DFT results

At the rev-vdW-DF2 level, Ni(C2H5)Cl adsorbed on Al-terminated NiAl(100) shows a shortest Ni–Al bond length between adsorbate and surface of 2.37 angstrom, a shortest Ni-Ni bond length at the adsorbate/surface interface of 2.72 angstrom, a shortest C–Al bond length between adsorbate and surface of 2.10 angstrom, a shortest Cl–Al bond length between adsorbate and surface of 2.29 angstrom, an adsorbate Ni–C bond length of 2.22 angstrom and a largest C-H bond length inside the adsorbate of 1.13 angstrom.